Formula  Case  Method  Remark  Mean energy of the second-lowest minority-spin Re d level in the conduction band (above the valence band edge) [eV]  Bottom of the second-lowest minority-spin Re d level in the conduction band (above the valence band edge) [eV]  Top of the second-lowest minority-spin Re d level in the conduction band (above the valence band edge) [eV]  Filling of the second-lowest minority-spin Re d level in the conduction band [%]  Share on Re of the second-lowest minority-spin Re d level in the conduction band [%]
Re-substituted ZnO (P63mc, Zn-site dopant fraction 2.78%, dopant concentration 1.2×10²¹ cm⁻³)  periodic neutral doping, host r2SCAN lattice, site symmetry 1, without spin-orbit coupling  HSE06 on r2SCAN geometries  not checked against measurements; another form is close in energy, and other methods may prefer it  5.65  5.53  5.87  0.0  44